DFT results

We ran B3LYP on orthorhombic Pd₂Al [Pnma] and found that its heat of formation is -0.97 eV/atom. When CePt2 [Fd-3m] is calculated with GGA-PBE, the heat of formation is -1.00 eV/atom.